First-principles data

| formula | case | method | remark | Bader charge of the attacked Sc [e] | Bader charge of the leaving O [e] |
|---|---|---|---|---|---|
| Sc₂O₃ glass | reaction Sc-O + HF → Sc-F + H-O of one molecule with one Sc-O bond, at one 2.06 Å bond picked for a low transition state, with the attacked Sc bonded to 6 O, and the leaving O to 4 Sc at angles of 98°, 103° and 145° to the bond, before the molecule comes | r2SCAN+rVV10 | a learned potential made the glass | 2.10 | -1.38 |